SrAgBi in P4/nmm, no. 129, (001) facet, 15.0 Å thick film by DFT-PBEsol → work function 2.49 eV
HfZrCoSi2 in I-4m2, no. 119, (100) facet, 3.8 Å thick film by hybrid DFT (HSE06) (remark: doubtful) → work function 3.59 eV
La2Ni2Au in Cmmm, no. 65, (100) facet, 7.8 Å thick film by DFT-PBEsol → work function 3.26 eV
SrRuAgP in P4/nmm, no. 129, (100) facet, 7.9 Å thick film by DFT (r2SCAN) → work function 3.75 eV
Pt7Ag4 in C2/m, (100) surface, 8.9 Å film by DFT-PBEsol → work function 4.86 eV
TaMnFeSn in F-43m, no. 216, (110) facet, 12.9 Å thick film by DFT (r2SCAN) → work function 4.54 eV
Ta2W3S10 in Cm, no. 8, isolated sheet, 1-layer-thick film by HSE06+D3(BJ) → work function 5.95 eV
Ca2Cu2Ga in C2/c, no. 15, (010) facet, 11.1 Å thick film by r²SCAN+D4 → work function 3.13 eV
palladium monoselenide, (11-20) thin film, ca. 11 Å thick, outermost selenium exchanged for sulfur by hybrid DFT (HSE06) → work function 5.79 eV
BaSnBi2 in Cmcm, no. 63, (110) facet, 9.0 Å thick film by hybrid DFT (HSE06) → work function 2.77 eV
Mg4Co in C2/c, no. 15, (001) facet, 3.9 Å thick film by hybrid DFT (HSE06) (remark: doubtful) → work function 3.36 eV
YCu4As2 in P4_2/mnm, no. 136, (100) facet, 11.0 Å thick film by DFT-PBEsol → work function 4.66 eV
C14 HfFe2 in P6_3/mmc, no. 194, (10-10) facet, 4.2 Å thick film by DFT (r2SCAN) → work function 3.72 eV
Pt5Au4 in I4/mmm, (100) surface, 8.5 Å film by DFT (LDA) → work function 5.28 eV
MgRhCuSn in F-43m, no. 216, (110) facet, 4.4 Å thick film by hybrid DFT (HSE06) → work function 3.67 eV
Mn5Ga6 in Immm, no. 71, (001) facet, 11.8 Å thick film by r²SCAN+rVV10 → work function 4.44 eV